DFT results

Calculations on Fe replacing Al in AlBN2 (space group P3m1) (-1.6% (0001) epitaxial strain, dopant fraction 1/9) with PBEsol yield a net spin moment of the cell of 5.001 μB and a largest spin moment on one atom of 3.437 μB.